alpha-Al2O3 (R-3c), interstitial W, net spin 0 μB at charge +4 and 1 μB at charge +3 by hybrid DFT (HSE06) (remark: the same atoms are lower as another defect; one charge is never the lowest (negative U); the spin is unsure; it has rearranged away from the named sites; such barriers missed their lab check, and real ones can be far lower) -> classical hole capture barrier at charge +3 from the configuration coordinate diagram 0.88 eV, Marcus barrier for hole capture in charge state +3 0.82 eV
hexagonal lanthanum oxide (P-3m1, No. 164), Ge$_\text{La}$ center, net magnetization 0 μB (q = -1), 1 μB (q = -2) by HISS (remark: one charge is never the lowest (negative U); one vibration describes it poorly; such barriers missed their lab check, and real ones can be far lower) -> classical barrier to electron trapping by the defect in charge state -1, from configuration-coordinate curves 0.52 eV
4H-SiC (P63mc), B on C's site next to Mg on Si's site, on the hexagonal site of C and the hexagonal site of Si, net spin 0 μB at charge +3 and 1 μB at charge +2, in a metastable form at charge +2 by HISS (remark: it has rearranged away from the named sites; the same atoms are lower as another defect; one charge is never the lowest (negative U); from an extrapolated curve; such barriers missed their lab check, and real ones can be far lower) -> classical barrier to electron trapping by the defect in charge state +3, from configuration-coordinate curves 1.24 eV
wurtzite aluminum nitride, v$_\text{Al}$-C$_\text{N}$ complex, M$_{tot}$ = 0 μ_B at q = 0, M$_{tot}$ = 1 μ_B at q = -1, metastable state at q = -1 by DD-r²SCAN (remark: it has rearranged away from the named sites; one charge is never the lowest (negative U); the same atoms are lower as another defect; from an extrapolated curve; such barriers missed their lab check, and real ones can be far lower) -> classical barrier to electron trapping by the defect in charge state 0, from configuration-coordinate curves 0.45 eV
rutile titanium dioxide (P4$_{2}$/mnm, No. 136), Cu$_\text{Ti}$ center, net magnetization 2 μB (q = -1), 1 μB (q = -2) by DD-r²SCAN (remark: depends on the cell's size; the host also self-traps holes; such barriers missed their lab check, and real ones can be far lower) -> classical hole capture barrier at charge -2 from the configuration coordinate diagram 0.04 eV, Marcus barrier for hole capture in charge state -2 0.03 eV
β-gallium oxide, H$_\text{i}$-C$_\text{O}$ complex, O site type: 3 × Ga at mean 1.91 Å, spin polarization 1 μB at q = 0 and 0 μB at q = -1 by hybrid DFT (HSE06) (remark: one charge is never the lowest (negative U); the host also self-traps holes; from an extrapolated curve; such barriers missed their lab check, and real ones can be far lower) -> classical hole capture barrier at charge -1 from the configuration coordinate diagram 0.52 eV
monoclinic HfO2 (P21/c), interstitial W, net spin 0 μB at charge +4 and 1 μB at charge +3 by hybrid DFT (HSE06) (remark: the spin is unsure; a lower electronic state was found; an unsure charge correction; the host also self-traps holes; such barriers missed their lab check, and real ones can be far lower) -> classical hole capture barrier at charge +3 from the configuration coordinate diagram 0.54 eV, Marcus barrier for hole capture in charge state +3 0.49 eV
diamond cubic Si (Fd-3m), Pt on Si's site next to Sn on Si's site, net spin 0 μB at charge +2 and 1 μB at charge +1 by DFT (r2SCAN) (remark: one charge would lose its carrier to a band; from an extrapolated curve; such barriers missed their lab check, and real ones can be far lower) -> classical barrier to electron trapping by the defect in charge state +2, from configuration-coordinate curves 1.54 eV, Marcus barrier for electron capture in charge state +2 1.38 eV
wurtzite GaN (P63mc), O on N's site next to a vacancy of Ga, net spin 1 μB at charge -1 and 0 μB at charge -2 by DD-r²SCAN (remark: from an extrapolated curve; such barriers missed their lab check, and real ones can be far lower) -> classical hole capture barrier at charge -2 from the configuration coordinate diagram 1.26 eV
HZO (HfZrO$_{4}$) (Pc, No. 7), Ag$_\text{Hf}$ center, net magnetization 0 μB (q = -1), 1 μB (q = -2) by hybrid DFT (HSE06) (remark: the host also self-traps holes; such barriers missed their lab check, and real ones can be far lower) -> classical hole capture barrier at charge -2 from the configuration coordinate diagram 0.20 eV, Marcus barrier for hole capture in charge state -2 0.11 eV